compound, space group, theory, remark, magnetic moment [Bohr magnetons per atom]
TaTi2Hf3N6, P-6m2, r²SCAN, -, 0.0
TiYOF5, I4mm, r²SCAN, -, 0.0
CuAsSe2, Pnma, r²SCAN+rVV10, -, 0.0
P2Cl14As4, P-1, rev-vdW-DF2, -, 0.0
nickeline (nickel arsenide), -, r²SCAN, -, 0.0
PoS2, R-3m, r²SCAN+D4, -, 0.0
Zr6ON4H2, R-3m, r²SCAN, -, 0.0
BaSiI, Pmm2, r²SCAN, -, 0.0
AgAsS2, R-3, r²SCAN+rVV10, -, 0.0
Bi3Sb, Im-3m, r²SCAN+rVV10, -, 0.0
ZnTe, P4/nmm, r²SCAN+rVV10, -, 0.0
MgYSi, P63/mmc, r²SCAN, -, 0.0
Fe6WO12, R-3, r²SCAN, -, 0.0
CrB-type tantalum monoboride, -, r²SCAN, -, 0.0
RhSmS3, Pnma, HSE06+D3, 4f moments left out, 0.0
Sn3InNaGe2, C2, r²SCAN, -, 0.0
Li4Lu2HfPt9Be38, P3m1, r²SCAN, -, 0.0
Cu3Ni5Mn2Gd2, P2/m, r²SCAN, -, 0.5
trifluorosulfonium tetrafluoroborate, P212121, rev-vdW-DF2, -, 0.0
Ge2As2S7, Pc, r²SCAN, -, 0.0
antimony oxysulfide, Pnma, r²SCAN+rVV10, -, 0.0
TiPd2O6, Pnnm, r²SCAN, -, 0.0
Mo4TiN3, P21/m, r²SCAN, -, 0.0
Be5CuRe8, P4/mmm, r²SCAN, -, 0.0